[LAK on r2SCAN geometries] InGaZnO4 in the amorphous state, In atom (bonded to 5 O; 3.46 Å from the defect) at interstitial H (charge +1; as a hydroxyl; nearest metals Ga at 2.4 Å, Zn at 2.5 Å, In at 2.7 Å, Ga at 2.8 Å and In at 3.1 Å) (remark: such values missed their lab check, which had only other elements; a learned potential made the glass): QCC C_Q for In-115 = 284 MHz
[r²SCAN] amorphous 10:1:1 indium-gallium-zinc oxide, In atom (bonded to 6 O; 3.47 Å from the defect) at an O vacancy holding one H (charge -1; as H on metal; the missing O was bonded to 3 In and 1 Zn; nearest metals In at 1.7 Å, In at 2.0 Å, In at 2.3 Å, In at 3.5 Å and In at 3.9 Å) (remark: such values missed their lab check, which had only other elements; a learned potential made the glass; it may ionize in a larger cell; metals trap two of the electrons, and in HSE06 such forms are almost never as stable as charge +1; the sign means little, as η is near 1): QCC C_Q for In-115 = 232 MHz, quadrupolar asymmetry parameter η_Q = 0.96